Calculated properties

PBE gives a 2D form of InYS2Cl2 (remark: doubtful) a hole conductivity effective mass (directional harmonic mean) of 1.315 mₑ.

AM05 gives LaTeCl (P4/nmm) (uniaxial [110] strain of -1.2%) a hole conductivity effective mass (directional harmonic mean) of 0.438 mₑ.

PBEsol predicts that AlInHgTe4 (I-4) has a hole conductivity effective mass (directional harmonic mean) of 0.193 mₑ.

PBE gives ordered Ge0.2Si0.8C (R3m) a hole conductivity effective mass (directional harmonic mean) of 0.583 mₑ.